Computed values

When rhombohedral WSTe (R3m) is calculated with LDA (VWN), the theoretical band-gap energy is 0.48 eV. We ran PBEsol on rhombohedral InGaPSb (R3m) (-2.4% uniaxial strain along [0001]) and found that its theoretical band-gap energy is 0.00 eV.